Simulation summary

Task: estimate the PET-OMat-S (machine-learned potential) result for Rb2MgZn2Se4 (C2/m, no. 12).
Answer: volume 27.5 Å³/atom

Task: estimate the HSE06 result for the (100) surface plane of YbNi2Ge2 (I4/mmm, no. 139) (t_film = 6.0 Å).
Answer: work function 3.85 eV